DFT results

formula  symmetry  method  result
BaMo2O4(PO4)2  P21/c  r²SCAN + spin-orbit coupling  valence-band spin splitting Δ_v 0.00 meV; spin-splitting coefficient α_VB 0.00 eV Å; magnitude of the conduction-band spin splitting 0.00 meV; spin-splitting coefficient α for conduction electrons 0.00 eV Å
RbCd3Br7  C2/m  r²SCAN+rVV10  average net Bader charge per Rb atom 0.86 e; average net Bader charge per Cd atom 1.08 e; average net Bader charge per Br atom -0.59 e